## B5P3Sb2 (R3m), +3% biaxial strain in the (0001) plane
PBEsol results
remark: without LO-TO splitting
maximum zone-center phonon frequency (no LO-TO splitting): 774 1/cm

## Ru<sub>2</sub>Al<sub>3</sub> (P-3m1, #164)
HSE06 results
density of electronic states g(E) within roughly 0.2 eV on either side of the Fermi level: 0.233 states/eV per atom

## wurtzite BeSe, +3% [1-100]/[11-20] shear strain
r2SCAN results
avg. NN distance r<sub>NN</sub>: 2.224 angstrom
min. Be–1NN distance: 2.224 angstrom
longest Be bond length in the first coordination shell: 2.249 angstrom

## AuCu<sub>2</sub>Zn (P4/mmm, #123)
r2SCAN results
resistivity ρ at 300 K: 4.8 μΩ-cm

## GaAl<sub>3</sub>BAs<sub>5</sub> (R3m, #160), (0001)-plane biaxial strain: -0.75%
HSE06 results
computed band gap: 1.03 eV

## KGeO<sub>6</sub>I (P312, #149)
PBEsol results
effective mass of electrons: 0.62 m₀

## Ag<sub>2</sub>InSnSb<sub>2</sub> (Cm, #8)
r2SCAN results
computed band gap: 0.00 eV

## Mo<sub>2</sub>IrNi (P4/mmm, #123)
PBEsol results
enthalpy of formation: -0.16 eV per atom

## SrBi<sub>2</sub>Ga<sub>2</sub>O<sub>7</sub> (R32, #155), in the unit cell of SrBi<sub>2</sub>Al<sub>2</sub>O<sub>7</sub>
PBEsol results
remark: without LO-TO splitting
maximum zone-center phonon frequency (no LO-TO splitting): 829 1/cm

## Na<sub>2</sub>SnF<sub>6</sub> (P-31m, #162)
DD-r2SCANH results
computed band gap: 12.02 eV

## Mn<sub>2</sub>GeS<sub>4</sub> (I-42m, #121), in the unit cell of Mn<sub>2</sub>GeSe<sub>4</sub>
PBEsol results
lowest q = 0 optical phonon frequency ν<sub>opt</sub> (minus sign if imaginary): 83.93 1/cm

## NbVN (P4/nmm)
PBEsol results
bulk modulus B<sub>0</sub>: 284 GPa